DFT results

Calculations on ZnBeS<sub>2</sub> in #26 with HSE yield a magnetic moment per atom of 0.0 μB per atom.
With r²SCAN, we obtain for Pb<sub>8</sub>Zr<sub>7</sub>TcO<sub>23</sub>F in #1 (remark: the magnetic order is undecided) a magnetic moment per atom of 0.1 μB per atom.
Calculations on Cu<sub>4</sub>Si<sub>4</sub>As<sub>4</sub>SeS<sub>3</sub> in #6 with HSE yield a magnetic moment per atom of 0.0 μB per atom.
With r²SCAN, we obtain for Ta<sub>3</sub>CuC<sub>2</sub> in #194 a magnetic moment per atom of 0.0 μB per atom.